clean rutile SnO2(110), ordered monolayer of the carboxylic acid C13H23F3O2 (R-COOH → RCOO* + H*, R = 12,12,12-trifluorododecyl, H* on a surface anion), coverage 4.66 molecules nm⁻², 2 per surface cell by rev-vdW-DF2 (remark: this kind of calculation missed its lab check; sensitive to the slab's thickness; such tilts were far too large; not every molecule is bonded to the surface; protons moved, so the layer isn't quite the equation's product) -> average cant angle of the tails, measured from the surface normal 37 deg
Ga-Zn-O in the amorphous phase (Ga:Zn at. ratio 2:1), O atom (bonded to 3 Ga; 3.10 Å from the defect) at an O vacancy (charge +2; the missing O was bonded to 2 Ga and 2 Zn; nearest metals Ga at 2.1 Å, Ga at 2.3 Å, Zn at 2.4 Å, Zn at 2.7 Å and Ga at 3.6 Å) by r2SCAN meta-GGA (remark: such values missed their lab check; a learned potential made the glass; the sign means little, as η is near 1) -> ¹⁷O QCC (C_Q) 4.01 MHz, electric-field-gradient (EFG) asymmetry η 0.92
H-passivated Si(100)-2×1 surface made up of H–Si–Si–H dimers, gain peak (mostly the antisymmetric deformation of CH3 bonded to C) in the infrared difference spectrum (after less before, reacting groups only, field normal to the surface, 20 cm-1 line width) of the step Si-H* + Si(nPr)(OMe)3 → Si-Si(nPr)(OMe)2* + MeOH, lateral cell size 1.2 nm² by r²SCAN+rVV10 (remark: not checked against measurements; the product may have lower forms) -> IR intensity gained per cell (single-line equivalent at equal height) 7.6 km/mol
Pca2₁ Hf0.5Zr0.5O2 with 12.5% Ti on the cation sites, (111) layer under equibiaxial strain of -2%, one Hf14Zr14Ti4O64 special quasi-random cell, domain-wall-free switching with interchange of spacer and polar sublayers by r²SCAN+rVV10 -> cell volume per cation at the saddle point 33.02 Å^3, computed bandgap energy (at the transition state) 3.56 eV
the aqueous oxidation of the Si-Ge bond of Si(GeH3)(OH)F-GeH3 (a cluster model of SiGe) by H2O2, 3 further explicit waters, etchant at 1 mol/L, multistep oxidation by ωB97M-V/C-PCM//B3LYP-D4 (remark: this method missed its lab check; ωB97M-V's barriers for Ge and SiGe are far above those from measured etch rates) -> Gibbs energy of activation at 25 °C taken as the largest increase from the reactants or any preceding minimum 84.0 kJ/mol, log10 of the per-bond transition state theory rate in s⁻¹ at 25 °C in 1 M etchant -1.9
amorphous Na2Si2O5 network, one H2O molecule, at one cell's bottleneck, in a ring of 1 Na, 6 Si and 7 O atoms, centred 1.18 Å from the nearest atom of the undisturbed glass, closest contact H to O 1.43 Å by transition-state theory on r²SCAN+rVV10 (remark: not checked against measurements; a learned potential made the glass; bonds of the glass change; for the intact gas, which may also react with the glass; one of the path's saddles is unconfirmed, so the barrier may be too low; a lower path may be missing; uncertain by an order of magnitude or more; a real film may be far more permeable) -> common logarithm of that cell's permeation coefficient in mol/(m s Pa) for a dilute gas at 200 °C -18.1, common logarithm of that cell's permeation coefficient in mol/(m s Pa) for a dilute gas at 400 °C -17.5
hydroxylated m-HfO2(001) with 7.6 bridging OH/nm², band of the bend of OH bonded to two Hf (mixed with the antisymmetric Hf-O stretch of OH bonded to two Hf; the 5th highest in wavenumber of 5 such; one mode per cell) at the reacting site before the step O-H* + HfCl4 → O-HfCl3* + HCl, lateral cell size 1.1 nm² by DFT (PBEsol) (remark: such values missed their lab check in r2SCAN+rVV10; less sure, as it couples to atoms that were held) -> wave number (harmonic) 409 cm^-1
Cu in Fm-3m, cleavage fracture on a (100) plane decorated with Si_Cu substitutional defects, Si areal density 3.92 nm⁻², i.e. 1 per 4 in-plane primitive cells, uncharged cell, interlayer spacing 1.79 Å at the cut by r²SCAN+rVV10 on r²SCAN geometries (remark: the same calculation in r2SCAN missed its lab check) -> change in relaxed work of separation per Si atom (bulk-to-surface segregation energy, negative if embrittling) -0.33 eV, relaxed (W_sep − W_sep,pure)/W_sep,pure -5.1 %
intermediate in the oxidative addition reaction Ru(CH2CHCHCH2)(CO)2 + CH4 → RuH(CH2CHCHCH2)(CH3)(CO)2 in the gas phase, 2S+1 = 1, both reactant-side and product-side bonds present by ωB97M-V//ωB97X-D3(BJ) (remark: not checked against measurements) -> enthalpy relative to the separated reactants at 298 K -25.5 kJ/mol
reaction Cu(hfac)(vtms)* → Cu(hfac)* + vtms* on Al-terminated θ-CuAl2(001) precovered with 13.7 H per nm², 1.83 nm² cell, hfac: hexafluoroacetylacetonate, vtms: vinyltrimethylsilane, SiC5H12 by harmonic transition-state theory on r²SCAN+rVV10//rev-vdW-DF2 (remark: the same calculation in rev-vdW-DF2 missed its lab check on clean surfaces' barriers; the barrier may be far too high, as the path may not begin at the reactant's lowest pose; the saddle has no imaginary mode on a rigid slab; the surface itself rearranges; the layer rearranges into a higher form than its reference, and a lower one may exist; may include a further rebuilding of the surface; may be too fast, as any rise to the separated fragments isn't counted; further bonds break past the saddle) -> log10 γ (reaction probability per gas-phase collision with the surface, no blocking by the layer, 300 °C) 0.0
gaseous TaCl5(OH2), name: aquapentachlorotantalum by CCSD(T)//ωB97X-D3(BJ) (remark: not checked against measurements) -> vertical ionization potential 10.71 eV, adiabatic ionization energy 9.89 eV, VEA 2.07 eV, adiabatic electron affinity (EA_a) 2.42 eV, E(neutral) − E(anion) at the anion's equilibrium geometry 2.76 eV
amorphous 5:1:3 indium-gallium-zinc oxide, In atom (with a share of the trapped electrons; neighbours O at 2.10, 2.24, 2.25 and 2.33 Å; nearest metal Zn at 2.58 Å; 2.61 Å from the defect) at interstitial H (charge -1; as a hydroxyl; nearest metals In at 2.5 Å, In at 2.6 Å, In at 2.6 Å, Ga at 2.7 Å and Zn at 3.0 Å) by HSE06 on r²SCAN geometries (remark: such values missed their lab check, which had only other elements; a learned potential made the glass; it may ionize in a larger cell; metals trap two of the electrons, and in HSE06 such forms are almost never as stable as charge +1) -> indium-115 quadrupolar coupling C_Q 232 MHz, electric-field-gradient (EFG) asymmetry η 0.71
AlN(10-10) fully covered with Al-NH2 and N-H groups (one NH2 per top Al, one H per top N), C atom (bonded to 3 H and Ga; C-Ga 2.00 Å; one of 2 alike) of intact adsorbed GaMe3, surface coverage 1.08 nm⁻² by HSE06 ΔSCF on r²SCAN+rVV10 geometries (remark: its lab check passed, but had no case like this) -> C 1s binding energy (referenced to the vacuum level of the adsorbate-free surface, calibrated to one measured line) 287.47 eV
Zr-O bond-breaking step in wet etching of ZrO2 (modeled by the Zr(OH)3-OZr(OH)3 cluster) by liquid water, pure-water hydrolysis, 6 explicit water molecules added by LC-ωPBE-D3(BJ)/SMD//B3LYP-D4 (remark: this method missed its lab check; the metal has fewer neighbors than in many solids, so may react far more easily than its film; the metal may hold too few waters; ωB97M-V's barriers on metals are below measured ones; forms with a further bridge, which can be much lower, were left out) -> Gibbs energy of activation at 25 °C taken as the largest increase from the reactants or any preceding minimum 42.8 kJ/mol, log10 of the per-bond transition state theory rate in s⁻¹ at 25 °C in pure H2O 5.3
fragmentation of surface-bound Ru(CO)5 into surface-bound Ru(CO)4 and CO on aluminum-terminated RuAl(100) with 14.9 predeposited aluminum atoms per square nanometer, simulation cell of 1.61 nm² in the surface plane by optB88-vdW//rev-vdW-DF2 (remark: the same calculation in rev-vdW-DF2 missed its lab check on clean surfaces' barriers; an adsorbed state may be short-lived; the surface itself rearranges; the layer is metastable; further bonds break past the saddle) -> activation energy from the adsorbed reactant 0.15 eV
Re ad-cluster of 6 atoms on Ir(111), putative global minimum, unreacted with the surface by r²SCAN+rVV10 (remark: this method missed its lab check) -> cluster binding energy per atom vs. separated adatoms on the surface (positive = bound) 1.10 eV, ΔE for detaching one adatom to infinite separation on the surface 1.56 eV, E_f/atom, referenced to the bulk metal 1.31 eV, cluster binding energy per atom with respect to atoms in vacuum (> 0 if bound) 6.65 eV, splitting energy into 4-atom + 2-atom adsorbed clusters 2.45 eV, splitting energy into 3-atom + 3-atom adsorbed clusters 1.94 eV
InGaZnO4 in P2/m, Sn on Ga's site next to interstitial F, with its cations ordered, net spin 1 μB at charge +1 and 0 μB at charge 0 by r2SCAN meta-GGA (remark: one charge would lose its carrier to a band; such barriers missed their lab check, and real ones can be far lower) -> Eb,n (classical, CC diagram, q = +1 before capture) 0.03 eV
reaction SiH2I2* → SiH2I* + I* on Si-terminated PtSi(011) (axes b < a < c) precovered with 4.4 PF3 per nm², simulation cell of 1.58 nm² in the surface plane by r²SCAN+rVV10//rev-vdW-DF2 (remark: the same calculation in rev-vdW-DF2 missed its lab check on clean surfaces' barriers; the layer has a lower arrangement that the search missed; the surface itself rearranges; the layer rearranges into a higher form than its reference, and a lower one may exist; the search may have missed a lower arrangement of the layer; it binds differently on the clean surface) -> transition-state destabilisation relative to the clean surface, both energies referenced to the gas (positive = less stable) 0.69 eV
clean C54-TiSi2(001), surface Ti atom (bonded to 8 Si, and to Cl of the adsorbate; 0.1 Å above the adsorbate-free surface's top heavy atom; one of 2 alike) beside intact adsorbed MoCl5, surface coverage 0.64 nm⁻² by PBEsol ΔSCF on r²SCAN+rVV10 geometries (remark: its lab check passed, but had no case like this; the thin slab distorts; the surface is metastable, as it has a lower form; at best metastable, as a reacted form is lower) -> EB(Ti 2p3/2) − EB(substrate Ti 2p3/2) 0.61 eV
V atom inserted into amorphous Ta40W35Si25, optimized from starting points in the largest free-volume pockets, avg. over sites by PBEsol on r²SCAN geometries (remark: not checked against measurements; a learned potential made the glass; the glass settled further at some sites) -> dissolution energy relative to bulk V 0.50 eV
amorphous In-Ga-Zn oxide (In:Ga:Zn = 3:2:1), 15 O atoms (those within 4 Å of the defect) at an O vacancy holding one H (charge -1; as H on metal; the missing O was bonded to 2 In and 2 Ga; nearest metals Ga at 1.6 Å, Ga at 1.7 Å, In at 2.5 Å, In at 2.9 Å and In at 3.5 Å) by r2SCAN meta-GGA (remark: not checked against measurements; a learned potential made the glass; metals trap two of the electrons, and in HSE06 such forms are almost never as stable as charge +1; includes a lasting rearrangement of the glass; without the cell's charged background, about 0.2 eV higher per unit of positive charge) -> site-averaged initial-state O 1s CLBE shift relative to the same sites without the defect 0.06 eV
PtAl2 in Fm-3m, cubic fluorite phase, [211] tensile loading, zero lateral and shear stresses by DFT (PBEsol) -> σ_true at 1% tensile strain 1.17 GPa, σ_true at 2.5% tensile strain 2.87 GPa, σ_true at 5% tensile strain 5.63 GPa, σ_true at 6.2% tensile strain 6.54 GPa
the reaction SiH2I2* → SiH2I* + I* on Si-terminated NbSi2(10-12) precovered with 9.1 Cl per nm², 1.53 nm² cell by harmonic transition-state theory on RPBE//rev-vdW-DF2 (remark: the surface itself rearranges; the layer rearranges into a lower form than its reference; it may split as it lands; the layer has a lower arrangement that the search missed; counts from the reactant's rearranged layer; the top may be too high, as its layer is in a higher form than the reactant's; the search may have missed a lower arrangement of the layer; may include a further rebuilding of the surface; the reactant is unbound in this method, so this means little) -> log10 of the forward rate constant in s⁻¹ at 200 °C -30.8, log10 of the forward rate constant in s⁻¹ at 300 °C -23.3, log10 of the forward rate constant in s⁻¹ at 400 °C -18.0
H_i in the interfacial region of Al2O3 on Ge(001), 0.7 Å into the amorphous Al2O3 from interface 1, the upper (001) face of Ge against Al2O3, bonded to 1 O at charge +1, bonded to 1 O at charge -1 by HISS (remark: one site in one model; shallow levels aren't counted; includes a wider rearrangement of the stack; the H stays a proton, with its electrons on the stack's own atoms; its depth differs with its charge) -> thermodynamically stable charge state with the Fermi level at the Ge valence band maximum 1 e, stable charge state at the Ge CBM -1 e